Simulation summary

SevenNet-l3i5+D3(BJ) (machine-learned potential) gives rhombohedral InZnScO₄ (R3m) an average volume per atom of 12.8 Å3/atom.
r2SCAN predicts that a nitrogen-for-oxygen substitution (next to 2 W) in orthorhombic WRuO₅ (Amm2) (with 20% nitrogen and +0.75% equibiaxial strain parallel to (100) in the ordered crystal's frame) has a mean density of states in a window of roughly ±0.4 eV centred on E_F of 0.387 states/eV per atom.